According to DFT (r2SCAN), monoclinic Rb2KScF6 has a 4p orbital population per Rb atom (occupied states) of 6.0, an occupied Rb 4p band center relative to the valence band maximum of -6.79 eV, a 3p orbital population per K atom (occupied states) of 6.0, an occupied K 3p band center relative to the valence band maximum of -8.96 eV, a 3d orbital population per Sc atom (occupied states) of 1.0 and an occupied Sc 3d band center relative to the valence band maximum of -1.39 eV.
According to r2SCAN+rVV10, C12H36Br2P4Tc (I-42m) has a 4p orbital population per Br atom (occupied states) of 5.5 and an occupied Br 4p band center relative to the valence band maximum of -2.97 eV.
According to DFT (r2SCAN), La6Zn5Ga (Cmmm) has a 5d orbital population per La atom (occupied states) of 2.6, a mean energy of the filled lanthanum 5d states measured from the Fermi level of -1.60 eV, a 4f orbital population per La atom (occupied states) of 0.2, a mean energy of the filled lanthanum 4f states measured from the Fermi level of -0.95 eV, a 3d orbital population per Zn atom (occupied states) of 9.9 and a mean energy of the filled zinc 3d states measured from the Fermi level of -7.20 eV.
At the DFT (r2SCAN) level, LiTaTe3O12 (P1) shows a 5d orbital population per Ta atom (occupied states) of 2.3, an occupied Ta 5d band center relative to the valence band maximum of -3.69 eV, a 5s orbital population per Te atom (occupied states) of 0.7, an occupied Te 5s band center relative to the valence band maximum of -9.82 eV, a 5p orbital population per Te atom (occupied states) of 1.2 and an occupied Te 5p band center relative to the valence band maximum of -5.76 eV.
According to DFT (r2SCAN), YCuS2 (P2/m) has a 4d orbital population per Y atom (occupied states) of 1.9, a 3d orbital population per Cu atom (occupied states) of 9.7, an occupied Cu 3d band center relative to the valence band maximum of -1.89 eV, a 3p orbital population per S atom (occupied states) of 4.8 and an occupied S 3p band center relative to the valence band maximum of -3.29 eV.
According to r2SCAN+U, Mn5(SO4)(OH)8 (P-1) has a 3d orbital population per Mn atom (occupied states) of 5.2, an occupied Mn 3d band center relative to the valence band maximum of -2.57 eV, a 1s orbital population per H atom (occupied states) of 0.3, an occupied H 1s band center relative to the valence band maximum of -7.29 eV, a 3p orbital population per S atom (occupied states) of 1.2 and an occupied S 3p band center relative to the valence band maximum of -8.20 eV.
According to r2SCAN+rVV10, C32H36N2O4S2 (P-1) has a 2p orbital population per N atom (occupied states) of 3.5, an occupied N 2p band center relative to the valence band maximum of -3.84 eV, a 3p orbital population per S atom (occupied states) of 3.8 and an occupied S 3p band center relative to the valence band maximum of -3.85 eV.
According to DFT (r2SCAN), ScZrPdAu (F-43m) has a 3d orbital population per Sc atom (occupied states) of 1.7, a mean energy of the filled scandium 3d states measured from the Fermi level of -2.45 eV, a 4d orbital population per Zr atom (occupied states) of 3.1, a mean energy of the filled zirconium 4d states measured from the Fermi level of -2.43 eV, a 4d orbital population per Pd atom (occupied states) of 9.2 and a mean energy of the filled palladium 4d states measured from the Fermi level of -3.55 eV.
At the DFT (r2SCAN) level, Sc3Au4Sn4 (Immm) shows a 5p orbital population per Sn atom (occupied states) of 3.2 and a mean energy of the filled tin 5p states measured from the Fermi level of -3.43 eV.
At the DFT (r2SCAN) level, CaZnIn5 (P4/mmm) shows a 3d orbital population per Zn atom (occupied states) of 9.9, a mean energy of the filled zinc 3d states measured from the Fermi level of -7.85 eV, a 5s orbital population per In atom (occupied states) of 1.3, a mean energy of the filled indium 5s states measured from the Fermi level of -5.19 eV, a 5p orbital population per In atom (occupied states) of 2.2 and a mean energy of the filled indium 5p states measured from the Fermi level of -3.08 eV.
At the DFT (r2SCAN) level, Sc2AsS (R-3m) shows a 3p orbital population per S atom (occupied states) of 4.8 and a mean energy of the filled sulfur 3p states measured from the Fermi level of -5.40 eV.
According to DFT (r2SCAN), Mg6PtAu5 (Immm) has a 5d orbital population per Pt atom (occupied states) of 9.5, a mean energy of the filled platinum 5d states measured from the Fermi level of -3.14 eV, a 5d orbital population per Au atom (occupied states) of 9.8 and a mean energy of the filled gold 5d states measured from the Fermi level of -5.10 eV.
According to r2SCAN+rVV10, C6H12Cl4Hg2N4 (Fddd) has a 1s orbital population per H atom (occupied states) of 0.7, an occupied H 1s band center relative to the valence band maximum of -5.53 eV, a 3p orbital population per Cl atom (occupied states) of 5.6 and an occupied Cl 3p band center relative to the valence band maximum of -1.95 eV.
At the DFT (r2SCAN) level, Cu2AuZn (P4/mmm) shows a 3d orbital population per Cu atom (occupied states) of 9.8, a mean energy of the filled copper 3d states measured from the Fermi level of -3.01 eV, a 5d orbital population per Au atom (occupied states) of 9.7, a mean energy of the filled gold 5d states measured from the Fermi level of -5.41 eV, a 3d orbital population per Zn atom (occupied states) of 10 and a mean energy of the filled zinc 3d states measured from the Fermi level of -7.82 eV.
According to DFT (r2SCAN), Nb5SnGe2 (I4/mcm) has a 4d orbital population per Nb atom (occupied states) of 4.3, a mean energy of the filled niobium 4d states measured from the Fermi level of -2.43 eV, a 5s orbital population per Sn atom (occupied states) of 1.2, a mean energy of the filled tin 5s states measured from the Fermi level of -8.73 eV, a 5p orbital population per Sn atom (occupied states) of 2.8 and a mean energy of the filled tin 5p states measured from the Fermi level of -3.47 eV.
According to DFT (r2SCAN), Cs2BaZn3F12 (R-3m) has a 5p orbital population per Cs atom (occupied states) of 6.0, a mean energy of the filled cesium 5p states measured from the Fermi level of -4.98 eV, a 5p orbital population per Ba atom (occupied states) of 5.9, a mean energy of the filled barium 5p states measured from the Fermi level of -9.27 eV, a 3d orbital population per Zn atom (occupied states) of 9.7 and a mean energy of the filled zinc 3d states measured from the Fermi level of -4.36 eV.
At the DFT (r2SCAN) level, GdRhSi3 (I4mm) shows a 5d orbital population per Gd atom (occupied states) of 2.2, a mean energy of the filled gadolinium 5d states measured from the Fermi level of -3.40 eV, a 4f orbital population per Gd atom (occupied states) of 7.1, a mean energy of the filled gadolinium 4f states measured from the Fermi level of -5.50 eV, a 4d orbital population per Rh atom (occupied states) of 8.4 and a mean energy of the filled rhodium 4d states measured from the Fermi level of -3.82 eV.
According to DFT (r2SCAN), La4RuZn (C2/c) has a 3d orbital population per Zn atom (occupied states) of 9.9 and a mean energy of the filled zinc 3d states measured from the Fermi level of -7.16 eV.
At the DFT (r2SCAN) level, RbLuZnO3 (Cmcm) shows a 3d orbital population per Zn atom (occupied states) of 9.9, an occupied Zn 3d band center relative to the valence band maximum of -5.22 eV, a 2p orbital population per O atom (occupied states) of 5.1 and an occupied O 2p band center relative to the valence band maximum of -1.89 eV.
At the r2SCAN+rVV10 level, C4H10BaN8O6 (P-1) shows a 5p orbital population per Ba atom (occupied states) of 6.0, an occupied Ba 5p band center relative to the valence band maximum of -10.64 eV, a 2p orbital population per C atom (occupied states) of 2.2, an occupied C 2p band center relative to the valence band maximum of -6.18 eV, a 2p orbital population per O atom (occupied states) of 5.0 and an occupied O 2p band center relative to the valence band maximum of -4.15 eV.
At the DFT (r2SCAN) level, Cs3Sr2CaF9 (P-3m1) shows a 5p orbital population per Cs atom (occupied states) of 5.9, an occupied Cs 5p band center relative to the valence band maximum of -4.65 eV, a 2p orbital population per F atom (occupied states) of 5.8 and an occupied F 2p band center relative to the valence band maximum of -0.49 eV.
According to DFT (r2SCAN), La3Pt2Sn3 (Cmcm) has a 5s orbital population per Sn atom (occupied states) of 1.4, a mean energy of the filled tin 5s states measured from the Fermi level of -7.44 eV, a 5p orbital population per Sn atom (occupied states) of 2.8 and a mean energy of the filled tin 5p states measured from the Fermi level of -2.36 eV.
According to r2SCAN+rVV10, Ba5BiP2 (I4/mcm) has a 3p orbital population per P atom (occupied states) of 5.0 and a mean energy of the filled phosphorus 3p states measured from the Fermi level of -2.16 eV.
At the DFT (r2SCAN) level, SrSnIrO6 (P-31c) shows a 5s orbital population per Sn atom (occupied states) of 0.7, an occupied Sn 5s band center relative to the valence band maximum of -6.34 eV, a 5p orbital population per Sn atom (occupied states) of 0.8, an occupied Sn 5p band center relative to the valence band maximum of -4.28 eV, a 5d orbital population per Ir atom (occupied states) of 6.0 and an occupied Ir 5d band center relative to the valence band maximum of -4.81 eV.